Calculated properties

ZrP2 (zirconium diphosphide) in P4/nmm, #129 | DFT (r2SCAN) | compression modulus 132 GPa
K4BaSrO4 in P-3m1 | DFT (r2SCAN) | compression modulus 30 GPa
(NH4)2Cd(NH3)2(C2O4)Cl2 in P2/c, #13 | r2SCAN+rVV10 | elastic shear modulus 11 GPa | modulus of elasticity in tension 30 GPa
Cu2Si2O5 in C2, #5 | DFT (r2SCAN) | heat of formation -2.1 eV atom⁻¹
AlMg3Te4 in P2/m, #10 | DFT (r2SCAN) | compression modulus 27 GPa
NiFeP in P-62m, #189 | DFT (r2SCAN) | highest magnetic moment on any atom 1.60 Bohr magnetons | saturation magnetisation μ_0M_s 0.00 T | absolute spin polarisation at the Fermi level 0.00 % | magnetic energy difference ΔE = E_other − E_FM (lowest-energy other order) -19.6 meV per magnetic atom
BeSiAs2 in Pna21, interstitial H | the study of a defect (r2SCAN+rVV10, against HSE06's band edges) | defect formation energy (DFE) with E_F at the center of the band gap, under defect-favoring growth conditions 1.82 eV
ZnTi6N4 in Cmcm | DFT (r2SCAN) | density 5.49 g cm⁻³ | formation energy with respect to competing phases 25 meV per atom | atomisation energy per atom 5.96 eV atom⁻¹ | electronic density of states at the Fermi level N(E_F) 0.46 per eV per atom
ScPdB3 in Cmcm, (010) surface | DFT (r2SCAN) | ΔE_ads of undissociated H2O at the r²SCAN level -0.45 eV
Al7Cu17Sc6 in Fm-3m, #225 | DFT (r2SCAN) | heat of formation -0.4 eV atom⁻¹
Os2Re6HfScHo2 in P3m1, #156 | DFT (r2SCAN) | density 16.19 g cm⁻³ | formation energy with respect to competing phases 33 meV per atom | electronic density of states at the Fermi level N(E_F) 0.82 per eV per atom
MoWO6 in P-1, #2 | r2SCAN+rVV10 | compression modulus 44 GPa
NbPt6V3Te3Se9S8 in P3 | DFT (r2SCAN) | average volume per atom 23 A^3/atom
MnRu2Ge in Fm-3m, #225 | DFT (r2SCAN) | calculated band-gap energy 0.0 eV
AcBaSiO3N in Pnma, #62 | DFT (r2SCAN) | average volume per atom 15 A^3/atom
SrCu2GeSe4 in Ama2 | r2SCAN+rVV10 | net magnetization 0.0 Bohr magnetons per atom
BaRuO3 (barium ruthenate) in P321, #150 | DFT (r2SCAN) | calculated band-gap energy 0.5 eV
NbCrCoNiO6 in Pna21, #33 | r2SCAN+rVV10 | elastic shear modulus 61 GPa | modulus of elasticity in tension 165 GPa
Bi2K in P21/m, #11 | r2SCAN+rVV10 | net magnetization 0.0 Bohr magnetons per atom
CdAg3O4 in P-43n, #218, neutral vacancy on the oxygen sublattice | DFT (r2SCAN) | net magnetic moment of the vacancy supercell relative to the pristine supercell 0.00 Bohr magnetons
LaSn in Cmcm | DFT (r2SCAN) (remark: the magnetic order is undecided) | net magnetization 0.1 Bohr magnetons per atom
K4Na4Tl3InAl4F24 in P-43m | r2SCAN+rVV10 | calculated band-gap energy 4.8 eV
CdTe2 in Pnnm, #58 | r2SCAN+rVV10 | density 6.41 g cm⁻³ | formation energy with respect to competing phases 82 meV per atom | atomisation energy per atom 2.37 eV atom⁻¹
VHgAgO4 in Imma, #74 | DFT (r2SCAN) | lowest antisite pair formation energy 0.00 eV